{"formula": "body-centered cubic Li", "xc": "HISS", "density of states within about 0.2 eV of the Fermi energy [states/eV per atom]": 0.394, "mean Fermi speed [10⁵ m/s]": 10.38}
{"formula": "A15 Nb₃Au", "xc": "WC", "density of states within about 0.2 eV of the Fermi energy [states/eV per atom]": 1.474}
{"formula": "Al3 In2 N4 Sb1", "sg": "No. 160", "xc": "r²SCAN", "density of states within about 0.2 eV of the Fermi energy [states/eV per atom]": 0.115}
{"formula": "N4 Nb1 Ta2 Zr1", "sg": "No. 25", "case": "at the lattice parameters of HfZrTa₂N₄", "xc": "r²SCAN+rVV10", "density of states within about 0.2 eV of the Fermi energy [states/eV per atom]": 0.321}
{"formula": "Hf1 Mo2 Zr1", "sg": "No. 225", "xc": "GGA-PBEsol", "remark": "doubtful: the average over energy may be far from the value at the Fermi level itself, and can even change the other way", "density of states within about 0.2 eV of the Fermi energy [states/eV per atom]": 1.647}
{"formula": "hcp Ir", "sg": "P63/mmc", "case": "+2.4% biaxial strain in the (11-20) plane", "xc": "GGA-PBEsol", "density of states within about 0.2 eV of the Fermi energy [states/eV per atom]": 1.224, "mean Fermi speed [10⁵ m/s]": 5.213, "total energy per atom referenced to zero strain [meV atom⁻¹]": 35.41, "mean in-plane normal stress in the tension-positive convention [GPa]": 16.16}
{"formula": "Ba1 Cu1 Zn1", "sg": "No. 187", "case": "at the lattice parameters of BaAuCu", "xc": "LDA (VWN)", "density of states within about 0.2 eV of the Fermi energy [states/eV per atom]": 0.664, "mean Fermi speed [10⁵ m/s]": 5.358}
{"formula": "Al5 Cu1", "sg": "No. 164", "case": "at the lattice parameters of AgAl₅", "xc": "r²SCAN+SOC", "density of states within about 0.2 eV of the Fermi energy [states/eV per atom]": 0.396}
{"formula": "Al1 O6 Sr2 Zr1", "sg": "No. 225", "xc": "HSE", "density of states within about 0.2 eV of the Fermi energy [states/eV per atom]": 0.372}
{"formula": "Ag1 Ca1 Ge1 Si2", "sg": "No. 107", "xc": "optB88-vdW", "density of states within about 0.2 eV of the Fermi energy [states/eV per atom]": 0.241}
{"formula": "Cr1 Ta3", "sg": "No. 123", "case": "(100) in-plane biaxial strain of +2%", "xc": "GGA-PBEsol", "density of states within about 0.2 eV of the Fermi energy [states/eV per atom]": 1.177, "mean Fermi speed [10⁵ m/s]": 4.416, "total energy per atom referenced to zero strain [meV atom⁻¹]": 8.779, "mean in-plane normal stress in the tension-positive convention [GPa]": 4.551}
{"formula": "Ag1 Mo1 Rh1", "sg": "No. 44", "xc": "r²SCAN-L", "density of states within about 0.2 eV of the Fermi energy [states/eV per atom]": 0.739, "mean Fermi speed [10⁵ m/s]": 3.780}
{"formula": "MgLaGe2", "sg": "P4/mmm", "xc": "GGA-PBEsol", "density of states within about 0.2 eV of the Fermi energy [states/eV per atom]": 0.491, "mean Fermi speed [10⁵ m/s]": 6.744, "G_VRH [GPa]": 39.03, "isotropic Young's modulus in the Voigt–Reuss–Hill (VRH) scheme [GPa]": 97.61, "elastic stiffness coefficient c11 [GPa]": 104.2, "elastic stiffness coefficient c12 [GPa]": 34.80}
{"formula": "Al1 Nb1 Ru1", "sg": "No. 63", "case": "at the lattice parameters of ZrRuAl", "xc": "AM05", "density of states within about 0.2 eV of the Fermi energy [states/eV per atom]": 0.584}
{"formula": "Al5 Ni2 Ru3", "sg": "No. 10", "xc": "AM05", "density of states within about 0.2 eV of the Fermi energy [states/eV per atom]": 0.249}
{"formula": "As2 Au1 Ba1", "sg": "No. 63", "xc": "GGA-PBEsol", "density of states within about 0.2 eV of the Fermi energy [states/eV per atom]": 0.355}